First-principles data

mBEEF run on Pt4NiPd3Si4 (I-42m) (remark: doubtful: it includes the strain energy of another functional's geometry) finished: mixing enthalpy with respect to P4/nmm PtNiSi and P4/nmm PtPdSi = 9.713 meV/atom